Calculated properties

DFT-r2SCAN run on Mn2GaGe [I4mm], (100) surface, 4.1 Å film (remark: doubtful) finished: work function = 4.21 eV
TASK run on cubic AlCoLiTa(110) slab [F4̄3m], slab thickness = 4.2 Å finished: work function = 2.98 eV
DFT-HSE06 run on tetragonal Hf₄Rh₅Sc(101) slab [P4/mmm], slab thickness = 12.6 Å finished: work function = 3.54 eV
DFT-PBEsol run on orthorhombic Au₂GaSn₂(010) slab [Cmc2₁], slab thickness = 13.0 Å finished: work function = 4.19 eV
DFT-PBEsol run on tetragonal Pd₂Sc₂Sn(100) slab [P4/mbm], slab thickness = 7.5 Å finished: work function = 3.61 eV
DFT-PBEsol run on orthorhombic BNU(100) slab [Cmcm], slab thickness = 7.1 Å finished: work function = 3.35 eV
DFT (LDA) run on tetragonal AuRu₄Sc₅(110) slab [P4/mmm], slab thickness = 6.8 Å finished: work function = 3.88 eV
HSEsol run on AgAu₈, thin (110)-oriented layer, ~12 Å thick ({100} of the parent cubic lattice), outermost Au replaced by Pt finished: work function = 5.93 eV